Calculated properties

1. gaseous Y(NMe2)2(OH)⁻, doublet, anion of: bis(dimethylamido)(hydroxo)yttrium: ωB97X-D3(BJ) net Hirshfeld charge on the Y atom 0.20 e, Hirshfeld charge on each NMe2 ligand -0.42 e, Hirshfeld charge of the hydroxo ligand -0.37 e, integrated spin density on the Y atom (Hirshfeld partitioning) 0.88, spin population on each dimethylamido group from Hirshfeld partitioning 0.05, Hirshfeld spin density on the hydroxide ligand 0.01
2. gaseous Y(NCO)3⁺, doublet, cation of: tris(isocyanato)yttrium: ωB97X-D3(BJ) net Hirshfeld charge on the Y atom 1.30 e, least positive Hirshfeld charge on one isocyanato ligand -0.26 e, most positive Hirshfeld charge on one isocyanato ligand -0.02 e, integrated spin density on the Y atom (Hirshfeld partitioning) -0.01, lowest Hirshfeld spin population on one isocyanato ligand 0.00, highest Hirshfeld spin population on one isocyanato ligand 0.50
3. gaseous YCl2(OSiMe3), name: dichloro(trimethylsiloxo)yttrium: ωB97X-D3(BJ) net Hirshfeld charge on the Y atom 0.93 e, partial charge per Cl atom (Hirshfeld) -0.32 e, q_Hirshfeld(OSiMe3) -0.28 e